Calculated properties

formula, space group, case, functional, remark, result
Re atom occupying an Ta site in amorphous Ta75Si25, -, mean over sites, r²SCAN, a learned potential made the glass, Bader charge of Re -1.25 e; Bader volume of Re 20.4 Å³; magnetic moment of Re 0 μB; distance from Re to its nearest atom 2.43 Å
diamond cubic Si, #227, "bismuth–carbon defect pair (BiSi–CSi), net spin 1 μB at charge 0 and 0 μB at charge -1", HISS, "from an extrapolated curve; such barriers missed their lab check, and real ones can be far lower", classical capture barrier from the configuration-coordinate curves (hole capture at charge -1) 2.12 eV
H abstraction from CH3CH2OH* forming CH2CH2OH* and H* on Ir(111) functionalized with 3.1 acac per nm², -, "1.61 nm² cell, acac: acetylacetonate", rev-vdW-DF2, "this method missed its lab check on clean surfaces' barriers; the layer has a lower arrangement that the search missed; the layer rearranges into a higher form than its reference, and a lower one may exist; the search may have missed a lower arrangement of the layer; the clean surface's cell may differ in width", "energy of the transition state less that on the clean surface, both relative to the gas 0.80 eV"
orthorhombic RhSi, #62, "vacancy-mediated cobalt diffusion, on Rh's site, paired with a vacancy of Rh, axes b < a < c", optB86b-vdW on r2SCAN geometries, not checked against measurements; an upper bound; activation energies built on it missed their lab check, migration barrier (along [010]) 2.84 eV; upper bound on the migration barrier (within the (001) plane) 2.84 eV; upper bound on the migration barrier (in all three dimensions) 2.98 eV; top of the highest hop in which the guest moves (above the lowest guest-vacancy pair) 2.89 eV
clean Pd(111), -, "surface Pd atom (bonded to 9 Pd, and to Si of the adsorbate; level with the adsorbate-free surface's top heavy atom; one of 5 alike) beside reacted Si2Cl6 (split into Cl3Si (on Pd), 2 × Cl (on Pd) and ClSi (on Pd)), coverage 0.95 per nm²", r2SCAN+rVV10, other products may be lower, shortest bond length Pd-Pd 2.69 Å; longest bond length Pd-Pd 2.77 Å; bond length Pd-Si (to the adsorbate) 2.38 Å
the transition state of the gas-phase oxidative addition Cu(acac) + Si2H6 → Cu(SiH3)2(acac), -, singlet path; acac: acetylacetonate, ωB97X-D3(BJ), -, Si-Si distance (breaking bond) 2.43 Å; Si-Si Mayer bond order (breaking bond) 0.70; Cu-Si distance (shorter forming bond) 2.33 Å; Cu-Si Mayer bond order (shorter forming bond) 0.48; Cu-Si distance (longer forming bond) 2.34 Å; Cu-Si Mayer bond order (longer forming bond) 0.47
BAs, F-43m, "Au on B's site at the B core of the 90° Shockley partial, Burgers vector 1/6⟨112⟩, line along ⟨110⟩, glide plane (111), core structure: glide set, with the double-period reconstruction, one defect per 13.5 Å of line", r²SCAN, -, "distance from Au to its nearest atom (in the bulk, charge -1) 2.35 Å; Löwdin charge of Au (in the bulk, charge -1) 0.70 e; Hirshfeld moment of Au (in the bulk, charge -1) 0.22 μB"
cubic HfN, #225, "vacancy-mediated lanthanum diffusion, on Hf's site, paired with a vacancy of Hf", r²SCAN, -, Bader charge of La (at the transition state) 1.42 e; magnetic moment of La (at the transition state) 0 μB; relaxation volume (at the transition state) 16.3 Å³; shortest La-N distance (at the transition state) 2.38 Å
gaseous RhH2F, -, name: fluorodihydridorhodium, binary-encounter-Bethe (BEB) theory on Hartree-Fock orbitals with an ωB97M-V threshold, "not checked against measurements; a species has a lower, rearranged form", "electron-impact ionization rate coefficient (Maxwellian electrons, kT = 2 eV) 1e-16 m³/s"
amorphous SiO2 with 4.1 × 10¹⁴ OH groups/cm², -, "reaction (O)2Zr(NMe2)2* + H2O → (O)2Zr(NMe2)(OH)* + HNMe2 (co-reactant's ligand exchange; following O-H* + Zr(NMe2)4 → O-Zr(NMe2)3* + HNMe2 and then O-H* + O-Zr(NMe2)3* → (O)2Zr(NMe2)2* + HNMe2; the grafted Zr is bonded to two O and one OH of the surface), 1.45 nm² cell", RPBE//r2SCAN+rVV10, not checked against measurements; one patch of a glass that a learned potential made, "reaction energy (from the separated reactants to the separated products) -0.87 eV; reaction energy (from the separated reactants to the separated products, at the best site found) -0.95 eV; reaction energy (from the separated reactants to the adsorbed products, before desorption) -1.40 eV; desorption energy of the gaseous product 0.52 eV"
vapor-phase conversion of MoI4 and Zn(C2H5)2 into Mo(C2H5)I3 and Zn(C2H5)I by exchange of ligands, -, -, CCSD(T)//ωB97X-D3(BJ), not checked against measurements, reaction enthalpy at 298 K -56.7 kJ/mol
the second transition state in the aqueous cleavage of the Ga-As bond of Ga(OH)2(H2O)-AsH2 (a cluster model of GaAs) by HCl, -, "3 further explicit waters, etchant at 1 mol/L, its parts already together, a path on which the metal first binds the new group; at this point: H transfer", B3LYP-D4/C-PCM, -, Ga-As distance (bond to the leaving group) 2.439 Å; magnitude of the imaginary frequency 998 cm-1